r2SCAN+rVV10 and r2SCAN run on Cd2 Se3 Te1 Zn2 (C2, No. 5) finished: m_pol (holes) = 0.51 m0
r2SCAN meta-GGA run on Mn (Im-3m) finished: Curie–Weiss temperature = -690 K
r2SCAN+rVV10 with HSE06 band edges run on tin(IV) iodate (P1̄, No. 2), Sb_Sn, reservoirs: phases into which the host would decompose finished: defect formation energy of the 0 charge state for EF at the valence band edge = 1.61 eV
r2SCAN meta-GGA run on Au1 Rh5 Zr6 (Immm, No. 71), 197Au Mössbauer spectrum finished: Au quadrupole splitting = -0.44 mm/s, zz component of the Au electric-field-gradient tensor in its principal axis system = -4.12 ×10²¹ V/m², EFG asymmetry (Au) = 0.30